Computed values

Within r2SCAN+rVV10, NF3-adsorbed α-quartz SiO2 (0001) surface, 9.7 geminal silanol groups/nm² (undissociated, 0.70 molecules/nm²) is found to have a shortest nonbonded distance from adsorbate N to surface H of 2.86 Å and a largest change in F-N bond length on adsorption of -0.002 Å. N2 adsorbed on Si(111), with one H on each top Si atom (coverage 0.87 per nm², intact) was studied in r2SCAN+rVV10, where its shortest nonbonded distance from adsorbate N to surface H equals 3.03 Å and its largest change in N-N bond length on adsorption equals 0.001 Å. Sn(NMe2)4 adsorbed on Si0.5Ge0.5(100)-(2×1), with one H on each dimer atom (coverage 0.82 per nm², intact) was studied in r2SCAN+rVV10 (remark: one random arrangement of the alloy; at best metastable, as a reacted form is lower in r2SCAN+rVV10), where its shortest nonbonded distance from adsorbate N to surface H equals 2.45 Å. Within r2SCAN+rVV10, NF3/AlN(0001) with NH2 and NH3 on the top-layer Al atoms in a 3:1 ratio (undissociated, 1.00 molecules/nm²) (remark: the slab has an unscreened polarization field) is found to have a shortest nonbonded distance from adsorbate N to surface H of 2.66 Å and a largest change in F-N bond length on adsorption of 0.006 Å.